Calculated properties

Q: What does r2SCAN+U give for TiCrO3 in P2/m, monoclinic?
A: The maximum on-site magnetic moment is 2.95 μ_B, the μ_0M_s is 0.00 T and the ferromagnetic stabilization energy relative to the lowest competing magnetic order is -222.3 meV per magnetic atom.